Crystal, System, Theory, Remark, ¹¹⁵In NMR quadrupolar coupling parameter C_Q [MHz]
amorphous InGaZnO4 (cooled at 3 K/ps), "In atom (bonded to 6 O; 3.29 Å from the defect) at interstitial H (charge +1; as a hydroxyl; nearest metals Zn at 2.4 Å, Zn at 2.5 Å, In at 2.6 Å, Ga at 2.9 Å and In at 3.0 Å)", HSE06 on r2SCAN geometries, "such values missed their lab check, which had only other elements; a learned potential made the glass; includes a lasting rearrangement of the glass", 133